First-principles data

K2FeIO6 (R-3m) was studied in DFT (r2SCAN), where its maximum local magnetic moment equals 3.77 μ_B, its magnetization equals 0.00 T and its min(E_non-FM) − EFM equals -73.7 meV per magnetic atom.

Within DFT (r2SCAN), Li2MnSi (P4/nmm, No. 129) is found to have a maximum local magnetic moment of 3.72 μ_B, a magnetization of 0.00 T and a min(E_non-FM) − EFM of -239.1 meV per magnetic atom.

Cs2MnS2 (Ibam) was studied in r2SCAN+rVV10, where its maximum local magnetic moment equals 4.08 μ_B, its magnetization equals 0.00 T and its min(E_non-FM) − EFM equals -161 meV per magnetic atom.

Within DFT (r2SCAN), Cu3Al4ZrO12 (Im-3, No. 204) (remark: the magnetic order is undecided) is found to have a maximum local magnetic moment of 0.24 μ_B, a magnetization of 0.07 T, a Fermi-level spin polarization magnitude of 100 % and a min(E_non-FM) − EFM of 1 meV per magnetic atom.

Ba2La2Cu2Tc2O11 (P4/mmm, No. 123) was studied in r2SCAN+rVV10, where its maximum local magnetic moment equals 1.43 μ_B, its magnetization equals 0.00 T, its Fermi-level spin polarization magnitude equals 0.0 % and its min(E_non-FM) − EFM equals -242 meV per magnetic atom.

Co2Fe3AlO8 (R3m, No. 160) was studied in r2SCAN+U, where its maximum local magnetic moment equals 3.96 μ_B, its magnetization equals 1.20 T and its min(E_non-FM) − EFM equals -65 meV per magnetic atom. Experiment gives CoAl0.5Fe1.5O4 (alloy, spinel, Fd-3m) an ordered moment of 3.81 μB (powder, for Fe, 295 K, Fe3+ on octahedral B site, neutron diffraction).

Within DFT (r2SCAN), AgCuF3 (I4/mcm, No. 140) is found to have a maximum local magnetic moment of 0.73 μ_B, a magnetization of 0.00 T and a min(E_non-FM) − EFM of -49 meV per magnetic atom.

Within r2SCAN+rVV10, RbFeF4 (Pbcm, No. 57) is found to have a maximum local magnetic moment of 3.92 μ_B, a magnetization of 0.00 T and a min(E_non-FM) − EFM of -105 meV per magnetic atom.

Within r2SCAN+U, NiMnF6 (C2/m) is found to have a maximum local magnetic moment of 2.57 μ_B, a magnetization of 0.59 T and a min(E_non-FM) − EFM of 7 meV per magnetic atom. When NiMnF6 (phase not stated) is measured, the saturation moment per atom is 0.569 μB (4.2 K).

Ta2MnFe5B2 (P4/mbm) was studied in DFT (PBE), where its maximum local magnetic moment equals 2.35 μ_B, its magnetization equals 0.00 T, its Fermi-level spin polarization magnitude equals 0.0 % and its min(E_non-FM) − EFM equals -2 meV per magnetic atom.

Within r2SCAN+U, FeTaO4 (P-421m, No. 113) is found to have a maximum local magnetic moment of 4.00 μ_B, a magnetization of 0.00 T and a min(E_non-FM) − EFM of -95 meV per magnetic atom. Measurements on FeTaO4 (P42/mnm) find an ordered moment of 2.96 μB (for Fe, 77 K).

MnGe2F6 (C2/c, No. 15) was studied in r2SCAN+U, where its maximum local magnetic moment equals 4.28 μ_B, its magnetization equals 0.00 T and its min(E_non-FM) − EFM equals -1 meV per magnetic atom.